crystal	case	method	remark	ground-state QTAIM charge of Hf [e]	Bader charge on core-ionised Hf, counting the hole's positive charge [e]
F-terminated monoclinic HfO2(001) (7.6 bridging F/nm²)	surface Hf atom (bonded to 4 O, 2 F and H, and to C of the adsorbate; 1.0 Å below the adsorbate-free surface's top heavy atom) beside intact adsorbed ZnEt2, adsorbed at a surface density of 0.95 × 10¹⁴ per cm²	r²SCAN on r²SCAN+rVV10 geometries	one of several forms of this termination; the surface is metastable, as it has a lower form	2.64	2.73